1. Sr5PbIr4O18 (space group P1, no. 1): DFT (r2SCAN) bulk modulus B 71 GPa
2. Sc2AsSe (space group R-3m, no. 166): DFT (PBEsol) bulk modulus B 90 GPa
3. TiTc2 (space group I4/mmm, no. 139): DFT (r2SCAN) bulk modulus B 249 GPa
4. Ta2W9N18 (space group P-62m, no. 189): DFT (r2SCAN) bulk modulus B 291 GPa
5. laitakarite (Bi4Se3): r²SCAN+rVV10 bulk modulus B 38 GPa
6. NbGaSb (space group P4/nmm, no. 129): r²SCAN+rVV10 bulk modulus B 130 GPa
7. TlAgMgHgS4 (space group I-4, no. 82): DFT (r2SCAN) bulk modulus B 56 GPa
8. K2Ti3O7 (space group P21/m): DFT (r2SCAN) bulk modulus B 99 GPa
9. Pt6SnBi (space group Cmcm): DFT (PBEsol) bulk modulus B 192 GPa
10. ThTaMoO6 (space group P2_1/c, no. 14): r²SCAN+rVV10 bulk modulus B 190 GPa
11. NiTiN2 (space group I-42d, no. 122): DFT (r2SCAN) bulk modulus B 192 GPa
12. Ba2IrPtSi2 (space group P2_1, no. 4): DFT (r2SCAN) bulk modulus B 82 GPa